Simulation summary

Our DFT code (r2SCAN) gives GaAs–GaP alloy (50% GaP) doped with Be to 10^18.55 cm⁻³, grown at 800 °C, anion share 0.57 and a hydrogen partial pressure of 10^−1 bar, with a post-growth anneal at 550 °C (remark: in holes, at the solubility limit) a log10 of the doping limit per cm³ of 20.32. VASP (PBEsol with hybrid band edges) predicts that GaP, doped with 10^16.72 cm⁻³ Zn, grown at 1000 °C with anion share 0.48 (remark: in holes, at the solubility limit) has a log10 of the doping limit per cm³ of 19.44. Our DFT code (r2SCAN) predicts that a crystal of SnS with lithium doping of 10^18.5 per cm³, thermally annealed at 250 °C following 300 °C growth at anion share 1 under hydrogen at 10^−2 bar (remark: hydrogen from H2 or its compound with the anion, whichever gives it the lower chemical potential; in holes, at the solubility limit) has a log10 of the doping limit per cm³ of 20.17. Our DFT code (r2SCAN) gives InSe (dopant: Cd, doping density: 10^17.6/cm³, growth: 650 °C at anion share 0.9) (remark: in holes, at the solubility limit) a log10 of the doping limit per cm³ of 17.66. HSE (33% exact exchange) defect energies in mass action predicts that a crystal of GaAs with magnesium doping of 10^17.3 per cm³, thermally annealed at 600 °C following 770 °C growth at anion share 0.37 under hydrogen at 10^−4 bar (remark: in holes, at the solubility limit) has a log10 of the doping limit per cm³ of 18.55. VASP (PBEsol) predicts that a crystal of GaSb with cadmium doping of 10^19.35 per cm³, thermally annealed at 450 °C following 690 °C growth at anion share 0.72 under hydrogen at 10^−2 bar (remark: in holes, at the solubility limit) has a log10 of the doping limit per cm³ of 20.41. HSE (33% exact exchange) defect energies in mass action predicts that ZnTe (dopant: As, doping density: 10^17.5/cm³, growth: 320 °C at anion share 0) (remark: in holes, at the solubility limit) has a log10 of the doping limit per cm³ of 16.97. VASP (PBEsol with hybrid band edges) gives germanium containing 10^17.3 gallium atoms per cm³ and grown at 800 °C (remark: in holes, at the solubility limit) a log10 of the doping limit per cm³ of 20.58. Our DFT code (r2SCAN) gives BP (dopant: Be, doping density: 10^19.6/cm³, growth: 1100 °C at anion share 0.5) (remark: in holes, at the solubility limit) a log10 of the doping limit per cm³ of 19.13. Our DFT code (r2SCAN) gives GaAs (dopant: Be, doping density: 10^16.2/cm³, growth: 900 °C at anion share 0) (remark: in holes, at the solubility limit) a log10 of the doping limit per cm³ of 19.88. VASP (PBEsol) predicts that a crystal of GaSb with germanium doping of 10^19.7 per cm³, thermally annealed at 375 °C following 550 °C growth at anion share 0.5 under hydrogen at 10^−2.5 bar (remark: in holes, at the solubility limit) has a log10 of the doping limit per cm³ of 20.47. VASP (PBEsol) gives BAs grown at 900 °C with anion share 0.5, incorporating 15% BP and 10^19 beryllium atoms per cm³ (remark: in holes, at the solubility limit) a log10 of the doping limit per cm³ of 19.77. VASP (PBEsol with hybrid band edges) gives 10^17 cm⁻³ Al-doped 4H-SiC from growth at 1500 °C and anion share 1 (remark: in holes, at the solubility limit) a log10 of the doping limit per cm³ of 16.83. VASP (PBEsol) predicts that 4H-SiC, doped with 10^19.5 cm⁻³ Al, grown at 2175 °C with anion share 1 (remark: in holes, at the solubility limit) has a log10 of the doping limit per cm³ of 20.68. VASP (PBEsol with hybrid band edges) predicts that MgTe grown at 500 °C with anion share 1, incorporating 48% ZnTe and 10^17.3 lithium atoms per cm³ (remark: in holes, at the solubility limit) has a log10 of the doping limit per cm³ of 14.14. VASP (PBEsol) predicts that WS$_{2}$ (dopant: Nb, doping density: 10^20.27/cm³, growth: 900 °C at anion share 0.8) (remark: in holes, at the solubility limit) has a log10 of the doping limit per cm³ of 20.81. Our DFT code (r2SCAN) gives GaP grown at 1000 °C with anion share 0.45, incorporating 35% GaAs and 10^16 zinc atoms per cm³ (remark: in holes, at the solubility limit) a log10 of the doping limit per cm³ of 20.49. VASP (PBEsol with hybrid band edges) gives GaAs–AlAs alloy (30% AlAs) doped with Mg to 10^20.7 cm⁻³, grown at 900 °C, anion share 0.75 and a hydrogen partial pressure of 10^−1 bar, with a post-growth anneal at 400 °C (remark: in holes, at the solubility limit) a log10 of the doping limit per cm³ of 18.84. Our DFT code (r2SCAN) predicts that WSe$_{2}$ (dopant: Ta, doping density: 10^19.3/cm³, growth: 650 °C at anion share 0.6) (remark: in holes, at the solubility limit) has a log10 of the doping limit per cm³ of 20.64. VASP (PBEsol) gives AlSb (dopant: Hg, doping density: 10^20.1/cm³, growth: 900 °C at anion share 0.95) (remark: in holes, at the solubility limit) a log10 of the doping limit per cm³ of 20.03. HSE06 defect energies in mass-action equilibrium gives CuAlO$_{2}$ with Mg and Ag doping levels of 10^20.3 and 10^16 cm⁻³ (growth conditions: 1000 °C, anion share 1, copper share 0.9) (remark: in holes, at the solubility limit) a log10 of the doping limit per cm³ of 17.16. Our DFT code (r2SCAN) gives annealed Ga-doped Si (Ga content 10^19.75 cm⁻³, growth temperature 1200 °C, hydrogen pressure during growth 10^−1 bar, annealing temperature 300 °C) (remark: in holes, at the solubility limit) a log10 of the doping limit per cm³ of 20.51. HSE06 defect energies in mass action predicts that (Zn, Te)-codoped GaSe (10^18.05 and 10^20.7 cm⁻³, respectively) grown at 900 °C and an anion share of 0.8 (remark: in holes, at the solubility limit) has a log10 of the doping limit per cm³ of 16.30. VASP (PBEsol with hybrid band edges) gives MoTe$_{2}$–MoSe$_{2}$ alloy (10% MoSe$_{2}$) doped with Nb to 10^20.2 cm⁻³, grown at 675 °C, anion share 0.6 and a hydrogen partial pressure of 10^−0.5 bar, with a post-growth anneal at 650 °C (remark: in holes, at the solubility limit) a log10 of the doping limit per cm³ of 21.15.